Calculated properties

According to PBE, a SrAg2(110) slab in Imma, orthorhombic (8.2 Å film) has a surface energy of 0.69 J/m2.
According to PW91, a CsCl-type iron rhodium(110) slab (10.5 Å film) (remark: doubtful: it includes the strain energy of another functional's geometry) has a surface energy of 1.85 J/m2.